r2SCAN+rVV10 gives an isolated Cu adatom on Cu(111) with 0.25 ML of In substituted into the surface layer (remark: the added element's arrangement is assumed) a distance to the nearest Cu atom (at the easiest hop's saddle) of 2.22 Å, a height above the clean surface's outermost atom (at the easiest hop's saddle) of 1.24 Å, a Bader charge (at the easiest hop's saddle) of 0.00 e and a magnitude of its Hirshfeld spin moment (at the easiest hop's saddle) of 0.00 μB.